Computed values

r²SCAN gives Ga2Al3As2Sb3 [R3m] a lattice constant a of 4.225 Å and a lattice constant c of 51.73 Å.
r2SCAN+rVV10 predicts that Tl2Po [P3] has a lattice constant a of 8.485 Å and a lattice constant c of 5.090 Å.
r²SCAN gives a Sb substitutional on Pb (next to 6 S) in MgPb3S2Se2 [R3m] (1/12 substitution) a lattice constant a of 4.123 Å, a lattice constant c of 42.15 Å, a mean distance from the doped site to its 6 nearest neighbours of 2.910 Å and a change in volume per atom of 0.326 %.
r²SCAN gives an In substitutional on Zn (3-fold site) in MgZn2WO6 [R3] (1/8 substitution) a lattice constant a of 5.197 Å, a lattice constant c of 13.84 Å, a mean distance from the doped site to its 3 nearest neighbours of 2.083 Å and a change in volume per atom of 1.392 %.